Sr₂MoO₅ (space group P1, No. 1) was studied in HSE, where its magnetic moment per atom equals 0.00 μ_B/atom. ZrNiPb (space group F-43m) was studied in r²SCAN, where its magnetic moment per atom equals 0.00 μ_B/atom. Within r²SCAN, BiRu₂O₆ (space group P-31m, No. 162) is found to have a magnetic moment per atom of 0.00 μ_B/atom. Within r²SCAN, LiNbO3-type manganese metastannate is found to have a magnetic moment per atom of 0.00 μ_B/atom.